First-principles data

Zn5Pt3Sr2 [Ibam] / r²SCAN / volume-normalized absorption cross section of a small nanosphere in water (400–700 nm) 23 μm²/μm³ / volume-normalized absorption cross section of a small nanosphere in water (700–1350 nm) 5.0 μm²/μm³
MnZr6Ge2 [P-62m] / r²SCAN / volume-normalized absorption cross section of a small nanosphere in water (400–700 nm) 15 μm²/μm³ / volume-normalized absorption cross section of a small nanosphere in water (700–1350 nm) 4.8 μm²/μm³
Ga2ZnPtCa [Imm2] / r²SCAN / volume-normalized absorption cross section of a small nanosphere in water (400–700 nm) 21 μm²/μm³ / volume-normalized absorption cross section of a small nanosphere in water (700–1350 nm) 4.6 μm²/μm³
Mo5W [Cmmm] / r²SCAN / volume-normalized absorption cross section of a small nanosphere in water (400–700 nm) 9.0 μm²/μm³ / volume-normalized absorption cross section of a small nanosphere in water (700–1350 nm) 4.8 μm²/μm³
Zn2Au8Ag3 [Cmmm] / r²SCAN / volume-normalized absorption cross section of a small nanosphere in water (400–700 nm) 28 μm²/μm³ / volume-normalized absorption cross section of a small nanosphere in water (700–1350 nm) 2.8 μm²/μm³
Ag2PdMg6 [P-3m1] / r²SCAN / volume-normalized absorption cross section of a small nanosphere in water (400–700 nm) 13 μm²/μm³ / volume-normalized absorption cross section of a small nanosphere in water (700–1350 nm) 4.1 μm²/μm³
WIrB4 [P-6m2] / r²SCAN / volume-normalized absorption cross section of a small nanosphere in water (400–700 nm) 9.9 μm²/μm³ / volume-normalized absorption cross section of a small nanosphere in water (700–1350 nm) 7.6 μm²/μm³
Ni2Mg2La [I4/mmm] / r²SCAN / volume-normalized absorption cross section of a small nanosphere in water (400–700 nm) 16 μm²/μm³ / volume-normalized absorption cross section of a small nanosphere in water (700–1350 nm) 5.3 μm²/μm³